DFT results

According to rev-vdW-DF2, CH₃OH adsorbed on Ir(111) with an F precoverage of 13.6 nm⁻² (slab area 1.03 × 10⁻¹⁴ cm² per cell) (remark: this method missed its lab check on clean surfaces) has an adsorption energy (negative values indicate binding) of -1.97 eV and a weakening of adsorption relative to the clean surface (positive if weaker) of -1.27 eV.

At the r²SCAN + Boltzmann transport with a constant mean free path level, hexagonal Au1 Cd1 La1 in P-62m, #189 (structure optimized with r2SCAN) (remark: not checked against measurements) shows a transverse orbital magnetoresistance Δρ/ρ at Bλ = 100 T nm (averaged over three axes) of 1.9 %, a transverse orbital magnetoresistance Δρ/ρ at Bλ = 1000 T nm (averaged over three axes) of 55 %, a longitudinal orbital magnetoresistance Δρ/ρ at Bℓ = 100 T nm, averaged over three axes of 0.82 % and a longitudinal orbital magnetoresistance Δρ/ρ at Bℓ = 1000 T nm, averaged over three axes of 16 %.

According to r²SCAN + transition-state theory, H interstitial in amorphous In-Ga-Zn-O (In:Ga:Zn = 4:1:1) (independent structural model 3 with 174 atoms) (remark: a learned potential made the glass; the activation energy is too high, to judge by measurements) has an activation energy of diffusion for the defect in the +1 charge state, 100–400 °C of 1.34 eV and a log10 of the Arrhenius prefactor of the diffusivity in cm²/s for charge +1 between 100 and 400 °C of -1.0.

At the r²SCAN molecular dynamics level, one impact of a neutral 6.8 eV Xe atom on bare Pt(111) (incident at 30° from the normal, on a line that passes 1.34 Å from Pt at the top and 1.09 Å from Pt at the top, slab at 0 K, depths below the host's highest atom, negative above it) (remark: one trajectory, not a mean) shows a PE gain (t = 122.4 fs) of 1.97 eV, a PE gain (t = 152.4 fs) of 2.26 eV, a PE gain (t = 210.3 fs) of 2.04 eV, a PE gain (t = 267.3 fs) of 1.84 eV, a PE gain (t = 296 fs) of 1.53 eV and a PE gain (t = 353.5 fs) of 1.32 eV.

At the r²SCAN+rVV10//rev-vdW-DF2 level, Co(PF2)(PF3) adsorbed on Al/Co-terminated CoAl(110) (remark: the same calculation in rev-vdW-DF2 missed its lab check; some starts fell apart, so it may be short-lived; the slab's lower magnetic state isn't used) shows a ΔE_f [Co(s), HF(g), PH₃(g), H₂(g) reference] of -4.81 eV.

At the harmonic transition-state theory on rev-vdW-DF2 level, the reaction Mo((CH3)3CN)2(N(CH3)2)2* + H* → Mo((CH3)3CN)2(N(CH3)2)* + HN(CH3)2* on Mo(110) precovered with 9.1 H per nm² (slab area 1.75 × 10⁻¹⁴ cm² per cell) (remark: this method missed its lab check on clean surfaces' barriers; the barrier may be too low, as DFT didn't follow the whole path; DFT didn't follow the whole path; may be too fast, as any rise to the separated fragments isn't counted) shows a log10 of the forward rate coefficient in s⁻¹ per surface site at 200 °C, for unit coverages of the reactants of -1.4, a log10 of the forward rate coefficient in s⁻¹ per surface site at 300 °C, for unit coverages of the reactants of 1.3 and a log10 of the forward rate coefficient in s⁻¹ per surface site at 400 °C, for unit coverages of the reactants of 3.1.

According to PBEsol + non-self-consistent spin-orbit coupling on rescaled r²SCAN geometries, a free-standing (110) nanofilm (thickness 1.36 nm) of tetragonal Mo1 Si2 in I4/mmm, #139 (6 ML, T = 300 K, I ∥ [1-1-1]) (remark: not checked against measurements) has a ballistic conductance per unit width of 5.52 G₀/nm, a ballistic conductance per unit area of 0.315 ×10¹⁵ S/m², a conductance per unit cross section relative to bulk in the ballistic limit of 2.03 and a σ/σ_bulk in the constant relaxation time approximation with τ = τ_bulk of 1.23.

According to r²SCAN+rVV10//rev-vdW-DF2, atomic O adsorbed on Si-terminated MnP-type RhSi(011) (axes b < a < c) (remark: the same calculation in rev-vdW-DF2 missed its lab check) has a reaction energy of formation from gaseous H₂O and gaseous H₂ of 0.18 eV.

According to r2SCAN, W at the Rh(111)/3C-SiC(111) coincidence interface with Si-terminated SiC (Γ = 1/0.75 atoms/nm², 4:3 interface supercell, twisted by 30°, SiC lattice strained 0.7% and 0.7%) (remark: not checked against measurements; an idealized interface, with no sites tried inside the SiC; the conductor would break within itself first; includes a transfer of charge that parted faces wouldn't have) has a surface segregation energy, substitutional solute in bulk Rh to the SiC fracture surface, negative if bound of 3.43 eV.

According to PBEsol ΔSCF on r²SCAN+rVV10 geometries, a Mo atom (bonded to 5 Cl, and to N of the surface) of intact adsorbed MoCl5 on clean (100) surface of TiN (at a coverage of 0.86/nm²) (remark: not checked against measurements; may be in another magnetic state; less sure for a transition metal in a compound) has a Mo 3d5/2 binding energy plus the adsorbate-free surface's work function minus the 3d5/2 binding energy of Mo bonded to 6 C in gaseous molybdenum hexacarbonyl of -3.55 eV.

At the B2GP-PLYP-D3(BJ)//ωB97X-D3(BJ) level, the gas-phase ion-pair formation e⁻ + AlMe3(OH2) → AlMe3⁻ + H2O⁺ + e⁻ (remark: not checked against measurements) shows a thermochemical reaction threshold ΔE(0 K) of 13.23 eV.

According to r²SCAN-D4//ωB97X-D3(BJ), the dissociative attachment process e + Si₃Cl₈ → Cl⁻ + SiCl₃SiCl₂SiCl₂ in the gas phase (parent molecule: octachlorotrisilane) (remark: not checked against measurements) has a thermochemical reaction threshold ΔE(0 K) of 0.87 eV.

At the HISS level, extra H atom at an interstitial site near the amorphous Al₂O₃/amorphous InGaZnO₄ interface (within amorphous InGaZnO₄, 4.5 Å off interface 1, attached to 1 O in charge state q = +1, to 1 Ga in charge state q = -1) (remark: one site in one model; the H stays a proton, with its electrons on the stack's own atoms; its depth differs with its charge; the same calculation in HSE06 missed its lab check) shows an effective correlation energy U (negative for negative-U behavior), charge state 0 of -2.35 eV.

According to HSE06, an Y_Sc center in C-type Sc₂O₃ (at the 24d position, 6 × O at ⟨d⟩ = 2.12 Å, all Δμ = 0 relative to the elements) (remark: a hybrid suits this metal reservoir poorly; not checked against measurements) has a defect formation enthalpy with the Fermi energy at midgap of 0.38 eV, a stable charge state q at midgap E_F of 0.00 e and a charge-state 0 formation energy (E_F at the VB maximum) of 0.38 eV.

At the transition-state theory on r²SCAN+rVV10 level, the reaction AsH3(g) → AsH2* + H* (dissociative adsorption; AsH2 goes to the Ge atom and H to the Si atom) at the two atoms of one dimer (bare Si and bare Ge) on clean, fully strained Si₀.₅Ge₀.₅(001)-2×1, lattice-matched in plane to Si (strain −2.0%) (slab model with a 2.36 nm² lateral cell) (remark: this method missed its lab check on barriers; a higher saddle may lie on the way; one random arrangement of the alloy) shows a log10(rate/s⁻¹) per free site from the gas at 1 Torr, 400 °C of 2.0, a log10(rate/s⁻¹) per free site from the gas at 1 Torr, 600 °C of 2.3, a log10(rate/s⁻¹) per free site from the gas at 1 Torr, 800 °C of 2.6 and a log10(rate/s⁻¹) per free site from the gas at 1 Torr, 1000 °C of 2.8.

According to CCSD(T)//ωB97X-D3(BJ), the gas-phase dissociation GeHI → GeI + H (remark: not checked against measurements) has a BDE at 0 K of 2.75 eV.